Calculated properties

alpha-N4Si3, substitutional Bi impurity at the Si site, on the 6c site with 4 N neighbours at a mean 1.74 Å, in the growth that favours it most, with chemical potentials relative to the elements of 0 eV for Bi and -1.6 eV for Si; r2SCAN with HSE06 band edges (remark: an unsure finite-size correction; not converged with the cell's size; not checked against measurements); E_f(q = -5, E_F = E_VBM): 31.82 eV
fcc Ir Σ7 (321)[-111] symmetrical tilt boundary containing Mn, one solute atom per 0.83 nm²; RPBE (remark: only its sign in r2SCAN was checked against measurements); free-surface minus interface segregation energy per solute atom (Rice-Wang, negative = embrittling), with the most stable site on either fracture surface: -0.58 eV
bare molybdenum(110), reaction Mo(NMe2)4 → C8H23MoN4* + H* (by C-H scission; Mo(NMe2)4 = tetrakis(dimethylamido)molybdenum) at a full inhibitor layer of aniline (bound by aniline → C6H6N* + ½ H2; 2.6 per nm²), 1.54 nm² cell, gas at 10 Pa; transition-state theory on rev-vdW-DF2//r2SCAN+rVV10 (remark: not checked against measurements; an unconfirmed saddle; assumes that the H is carried off; other bonds change too; the inhibitors move aside, over an unknown barrier; with estimated vibrations); log10 of the net rate per site in s⁻¹ at 150 °C, ignoring competing reactions: -20.2; log10 of the net rate per site in s⁻¹ at 250 °C, ignoring competing reactions: -17.4; log10 of the net rate per site in s⁻¹ at 350 °C, ignoring competing reactions: -15.4
aqueous conversion of [TiO(C2F3O2)(OH)(H2O)3] (distorted octahedral, singlet, ligand bound by 1 carboxyl O) to [TiO(C2F3O2)(OH)(H2O)2] (square pyramidal, singlet, ligand bound by 1 carboxyl O), balanced by liquid water; ligand, in any protonation state: trifluoroacetate; PBE0-D3(BJ)/SMD//B3LYP-D4 with no outer waters (remark: not checked against measurements); standard ΔG at 25 °C: -1.9 kJ mol⁻¹
a-In-Zn-O (cation ratio In:Zn = 1:1), In atom (bonded to 6 O; 2.72 Å from the defect) at an O vacancy (charge +2; the missing O was bonded to 4 In; nearest metals In at 2.1 Å, In at 2.3 Å, In at 2.6 Å, In at 2.7 Å and Zn at 3.0 Å); r2SCAN (remark: such values missed their lab check, which had only other elements; a learned potential made the glass; includes a lasting rearrangement of the glass); ¹¹⁵In quadrupolar coupling constant C_Q: 199 MHz; electric field gradient asymmetry parameter: 0.89
amorphous AlN network, one He atom, at one cell's lowest site, centred 2.28 Å from the nearest atom of the undisturbed glass, closest contact He to Al 2.32 Å, at rest; r2SCAN+rVV10 (remark: a learned potential made the glass); net atomic charge on He (Bader): -0.06 e; maximum displacement d_max of any glass atom: 0.08 angstrom; glass-network distortion energy ΔE_dist: 0.03 eV
bare Ru(0001), one impact of a neutral 25 eV F atom, incident along the normal, aimed at a point 0.1 Å from the highest Ru atom, on a line that passes 0.10 Å from Ru at the top and 1.48 Å from Ru 2.0 Å below the top, slab at 0 K, depths below the host's highest atom, negative above it; r2SCAN molecular dynamics (remark: one trajectory, not a mean); projectile KE after 25.4 fs: 13.46 eV
GaInO4Zn in #160, O vacancy, ordered model, (1 Ga + 3 Zn)-coordinated O site, neutral, 1e20 defects/cm³, averaged over directions; PBEsol (partly with r2SCAN force constants) + T-matrix and Boltzmann transport (remark: the same calculation in r2SCAN missed its lab check; the real, disordered material conducts heat much less well; probably a little high, from the phonon mesh; a lower structure may have been missed; this charge state may not be the stable one); relative decrease in lattice thermal conductivity κ_L at 300 K: 27 %; extra thermal resistivity at T = 300 K: 16 m K/kW